Simulation summary

| crystal | symmetry | case | method | remark | result |
|---|---|---|---|---|---|
| wurtzite AlN with Hf on 6.25% of the cation sites and compensating vacancies on 2.08% of the cation sites | - | (0001) film at +1% biaxial strain, one quasi-random Al44Hf3N48 cell | r2SCAN+rVV10 | - | effective coordination number (ECN) of Al 4.0; mean bond length around Al 1.901 Å; effective coordination number (ECN) of Hf 4.2; mean bond length around Hf 2.055 Å; effective coordination number (ECN) of N 3.9; mean bond length around N 1.907 Å |
| amorphous HfO₂ with 6.7 OH/nm² | - | reaction pyrrole → NC4H4* + H* (by N-H scission), 1.19 nm² cell | optB88-vdW//r2SCAN+rVV10 | r2SCAN+rVV10 missed its lab check on barriers; a higher saddle may lie on the way; an approximate top, which may be no true saddle; one patch of a glass that a learned potential made | ΔE‡ (from the adsorbed state) 0.59 eV; TS energy relative to separated reactants -0.30 eV |
| Be-alloyed rock-salt MgO containing 1 Be in place of Mg per 16 formula units | - | (111) film clamped to the lattice of VN, space group Cm | r2SCAN+rVV10 | not checked against measurements | mean bond distance around Mg 2.068 Å; shortest Mg–ligand distance 2.019 Å; ECN of Mg 5.9; maximum deviation of magnesium from its ideal crystallographic position 0.08 Å; mean bond distance around Be 1.673 Å; shortest Be–ligand distance 1.672 Å |
| RuO(C₆H₆)(ads) → Ru(C₆H₆)(ads) + O(ads) on the Ru(10-15) surface | - | - | RPBE//rev-vdW-DF2 | a bond is so stretched that an adsorbate may be little more than its pieces; the barrier may be too low, as DFT didn't follow the whole path | E_TS − E_IS, with the adsorbed reactant as initial state 0.24 eV |
| amorphous phase of InGaZnO₄ (270 K/ps quench) | - | Ga atom (neighbours O at 1.79, 1.83, 1.85 and 1.99 Å; nearest metal Ga at 2.72 Å; 3.15 Å from the defect) at an O vacancy (charge +2; the missing O was bonded to 2 In and 1 Ga; nearest metals In at 2.6 Å, In at 2.6 Å, Zn at 2.8 Å, In at 2.9 Å and Ga at 3.1 Å) | HSE06 on r2SCAN geometries | such values missed their lab check; a learned potential made the glass | ⁷¹Ga QCC (C_Q) 28.9 MHz; η_Q 0.37 |
| gas-phase dissociation HfCpBr → HfBr + Cp | - | - | CCSD(T)//ωB97X-D3(BJ) | not checked against measurements; a ground state's spin is unsure | bond dissociation energy (BDE) at 0 K 4.64 eV |
| gaseous SnH3Me | - | name: trihydrido(methyl)tin | ωB97M-V//ωB97X-D3(BJ) | the ion is at best metastable | weight of H-centered 1s orbitals in the relaxed anion's excess-electron orbital 42 %; weight of Sn-centered 5p orbitals in the relaxed anion's excess-electron orbital 35 %; weight of Sn-centered 5s orbitals in the relaxed anion's excess-electron orbital 15 %; portion of the geometry-optimised anion's extra-electron orbital falling outside the shells occupied in the free atoms 8 %; RMS orbital radius of the additional electron in the relaxed negative ion 2.3 Å |
| the gas-phase reaction LaCp2Cl → LaCp2 + Cl | - | - | CCSD(T)//PBE0-D3(BJ) | not checked against measurements; a large T1 diagnostic | BDE_298 523.9 kJ mol⁻¹ |
| CH₃Br on N/Ti-terminated TiN(100) | - | - | detailed balance with unit sticking on rev-vdW-DF2 | this method missed its lab check on binding energies | common logarithm of the desorption rate coefficient k_des in s⁻¹ at 200 °C 10.4; common logarithm of the desorption rate coefficient k_des in s⁻¹ at 300 °C 11.1; common logarithm of the desorption rate coefficient k_des in s⁻¹ at 400 °C 11.6 |
| an O vacancy in amorphous In-Ga-Zn oxide (In:Ga:Zn = 2:1:1) | - | 171-atom sample no. 7 | HSE06 (relaxed in HSE06) + transition-state theory with r2SCAN prefactors | a learned potential made the glass; not checked against measurements; corrected for the glass's own relaxation | activation energy of the defect diffusion coefficient, charge +2, 100–400 °C 1.20 eV; log D_0 (base 10, D_0 in cm²/s) from the Arrhenius relation D = D_0 exp(-E_a/kT), q = +2, 100 to 400 °C -1.9 |
| Si₄₀O₄₀N₁₈C₁₀H₁₄ model of amorphous SiOCN with 11 at.% hydrogen | - | reaction Si-C + H2 → Si-H + H-C of one molecule with one Si-C bond, at one 1.84 Å bond picked as typical, with the attacked Si bonded to 1 O, 2 N and 1 C, and the leaving C to 2 H and 2 Si at angles of 106°, 113° and 114° to the bond | PBE0-D3(BJ) on r2SCAN+rVV10 geometries | barely checked against measurements; the glass is a bond-switching model; other bonds change too; probably about 0.2 eV too low, to judge by coupled cluster on molecules | transition-state energy relative to the gas-phase molecule and pristine glass 3.18 eV; activation energy E_a from the lowest-energy pre-reaction state at the bond 3.33 eV |
| non-crystalline In–Ga–Zn oxide with [In]:[Ga]:[Zn] = 5:1:6 | - | O atom (bonded to 1 Ga and 3 Zn; 3.02 Å from the defect) at interstitial H (charge -1; as a hydroxyl; nearest metals Zn at 2.4 Å, Ga at 2.5 Å, Zn at 2.6 Å, In at 2.8 Å and In at 3.0 Å) | LAK on r2SCAN geometries | such values missed their lab check; a learned potential made the glass; it may ionize in a larger cell; metals trap two of the electrons, and in HSE06 such forms are almost never as stable as charge +1 | nuclear quadrupole coupling constant C_Q of ¹⁷O -3.23 MHz |
| zincblende gallium monoarsenide | No. 216 | N–H complex (N_As–Hᵢ), charge +1, atom: Ga with 1 N at 2.07 Å and 3 As at 2.44 to 2.51 Å, 2.1 Å from the defect | r2SCAN ΔSCF | such values missed their lab check, which had only other elements; one k-point can split like atoms by about 0.3 eV | binding-energy shift of the Ga 2p photoemission peak from its position in the defect-free material 0.52 eV; Ga 2p initial-state CLS vs. defect-free bulk 0.37 eV; final-state relaxation contribution to the Ga 2p BE shift from the perfect-lattice value 0.15 eV |
| cobalt disilicide (CoSi₂) | No. 225 | free-standing 1.13 nm thick (110) film, 6 atomic layers | r2SCAN | - | N(E_F) 0.373 states/(eV atom) |
| vapor-phase ligand metathesis of WOCl₄ with Al(CH₃)₃ giving WO(CH₃)Cl₃ and Al(CH₃)₂Cl | - | - | ωB97M-V//ωB97X-D3(BJ) | not checked against measurements | reaction enthalpy ΔH_r (298 K) -76.2 kJ mol⁻¹; reaction Gibbs free energy (T = 100 °C, p = 1 bar) -81.5 kJ mol⁻¹; reaction Gibbs free energy (T = 200 °C, p = 1 bar) -83.3 kJ mol⁻¹; reaction Gibbs free energy (T = 300 °C, p = 1 bar) -85.1 kJ mol⁻¹; reaction Gibbs free energy (T = 400 °C, p = 1 bar) -87.0 kJ mol⁻¹ |
| the reaction cyclo[CCCHCHCHCH]* + O* → cyclo[CCCCHCHCH]* + OH* on Mo(321) | - | - | RPBE//rev-vdW-DF2 | the barrier may be too low, as DFT didn't follow the whole path | activation energy relative to the separately adsorbed reactants 1.86 eV |
| hydrogenated amorphous silicon carbonitride (a-SiCN:H, 21 at.% H, Si₄₆N₃₂C₂₆H₂₈ cell) | - | reaction Si-N + NH3 → Si-NH2 + H-N of one molecule with one Si-N bond, at one 1.84 Å bond picked for a low transition state, with the attacked Si bonded to 1 N and 3 C, and the leaving N to 3 Si at angles of 84° and 132° to the bond | r2SCAN+rVV10 | the glass is a bond-switching model; this glass's gap and easiest reactions may be those of defects; rough, as the saddle's unstable mode wasn't resolved | ZPE of the transition state minus that of the free gas and the empty glass 0.14 eV |
| amorphous SiO2 with 4.1 OH per nm² | - | reaction [C2H3O2]* + MoO2Br2 → Br* + [C2H3O2]MoO2Br at a full inhibitor layer of acetic acid (bound by AcOH + OH* → C2H3O2* + H2O; 3.4 per nm²), less one molecule per cell,, 1.45 nm² cell, gas at 10 Pa | transition-state theory on ωB97M-V//r2SCAN+rVV10 | not checked against measurements; one patch of a glass that a learned potential made; the slab has a lower form; with estimated vibrations | decadic logarithm of the rate coefficient in s⁻¹ for reaction out of the adsorbed state at 400 °C -1.5 |
| the reaction Ti(CH2)Cl3* → TiCl3* + CH2* on Al-terminated γ-TiAl(110) | - | - | optB88-vdW//rev-vdW-DF2 | this method puts whole depositions too far uphill | reaction energy with each species adsorbed separately -0.24 eV |
| C dangling bond (backed by three Si, a C adatom over a second-layer C) with added H near the interface of SiO2 on the polar faces of 4H-SiC | - | 0.4 Å into the amorphous SiO2 from interface 1, the Si face, (0001), of 4H-SiC against SiO2 | HSE06 | one site in one model | net spin magnetic moment in charge state +1 1 Bohr magnetons; Hirshfeld spin moment of the C atom carrying the most spin, charge state +1 0.30 Bohr magnetons |
| HF* → F* + H* on Si-terminated tetragonal WSi₂(112) | - | - | optB88-vdW//rev-vdW-DF2 | not checked against measurements | reaction energy with each species adsorbed separately -2.15 eV |
| α-AlF₃ (01-12) surface with one additional AlF₃ unit on it | - | ligand transfer F* + AlCl2(CH3) → Cl* + AlFCl(CH3), which hands Cl to the added Al atom (originally bonded to 5 F), 1.92 nm² cell | r2SCAN+rVV10 | - | d(Cl–Al) of the new bond in the product 2.34 Å |
| single interstitial Ga atom in a-SiO₂ | - | charge 0, mean over cells' lowest sites | r2SCAN | this method missed its lab check; a learned potential made the glass | d_NN of Ga 2.38 Å |
| the reaction SiF2I* → SiF2* + I* on Si-terminated tetragonal MoSi2(112) | - | - | RPBE//rev-vdW-DF2 | not checked against measurements | reaction energy with each species adsorbed separately -0.17 eV |
| wz-AlN with a cation-site La concentration of 8.33% | - | (0001) film at -2% biaxial strain, one quasi-random Al44La4N48 cell, uniform polarization reversal through the layered hexagonal structure | PBEsol | the same calculation in r2SCAN+rVV10 missed its lab check; real films switch at far lower fields | intrinsic coercive field from max. dE/dP along the path, forward switching 47.3 MV/cm; intrinsic coercive field from the maximum slope of the switching path, backward 45.3 MV/cm |
| wurtzite GaN with Mg on 6.25% of the cation sites and compensating vacancies on 2.08% of the N sites | - | stress-free, one quasi-random Ga45Mg3N47 cell | r2SCAN+rVV10 | not checked against measurements | thickness-mode electromechanical coupling coefficient kt² 2.1 % |
| 2×1 reconstruction of Si(100) with one H at each end of every dimer | - | ordered monolayer of the alkene C8H3F5 (Si-H* + R-CH=CH2 → Si-CH2CH2R*, R = pentafluorophenyl), 3.38 molecules per nm², 2 per cell | r2SCAN+rVV10 on rev-vdW-DF2 geometries | this kind of calculation missed its lab check; such changes were mostly too negative | vacuum level shift ΔE_vac on coating, excluding band bending 0.87 eV |
| an isolated pair of neutral Ag and Bi atoms | - | lowest electronic state found, head-on collision, by centre-of-mass energy | scalar-relativistic r2SCAN | not checked against measurements | r_min(E = 300 eV) 1.025 Å; r_min(E = 1000 eV) 0.768 Å; r_min(E = 3000 eV) 0.564 Å |
| As in place of one Si atom 5.4 Å below the Sc-terminated ScSi(010) surface | - | axes c < a < b | r2SCAN+rVV10 on rescaled rev-vdW-DF2 geometries | the same calculation in rev-vdW-DF2 missed its lab check on pure metals | substitution energy of As for Si (As referenced to gas-phase AsH₃ minus 3/2 H₂, Si to solid Si) -1.04 eV |
| H₃PO₄-induced scission of the Si–O linkage of Si(OH)₃-OH in the aqueous phase | - | 3 further explicit waters, etchant at 1 mol/L, associative path | r2SCAN-D4/SMD//B3LYP-D4 | this method missed its lab check; the change with temperature is unreliable | log10 of the Eyring rate constant per bond (s⁻¹) at 80 °C and 1 M etchant 3.4; log10 of the Eyring rate constant per bond (s⁻¹) at 160 °C and 1 M etchant 3.1 |
| the reaction SiH2CH3* → CH3* + SiH2* on Si-terminated IrSi(011) (axes b < a < c) | - | - | harmonic transition-state theory on rev-vdW-DF2 | this method missed its lab check on barriers | log₁₀ of the forward rate constant k_f (s⁻¹) at 200 °C 3.9; log₁₀ of the forward rate constant k_f (s⁻¹) at 300 °C 5.4; log₁₀ of the forward rate constant k_f (s⁻¹) at 400 °C 6.5; log₁₀(k_−1/s⁻¹), reverse step, per site with θ = 1 for each reacting adsorbate, T = 300 °C 2.9 |
| W adatom on a free-standing 1H-MoS₂ monolayer with a nearest-neighbour S divacancy in the top layer | - | - | r2SCAN+rVV10 | this method missed its lab check | relative energy of the permeation transition state (reference: isolated atom) -2.77 eV; energy relative to bulk W at the transition state for passing through 5.59 eV; transition-state energy for passing through the sheet, relative to an adatom on the pristine sheet -0.84 eV |